Computed values

* tetragonal SrAgAl3Ga3 intermetallic [P4mm, tetragonal], -0.5% isotropic strain within the (100) plane: HSE06 volume 20.5 Å³/atom
* hexagonal niobium manganese arsenide NbMnAs [P-62m, hexagonal]: SevenNet-0 (machine-learned potential) (remark: not the ground state) volume 14.5 Å³/atom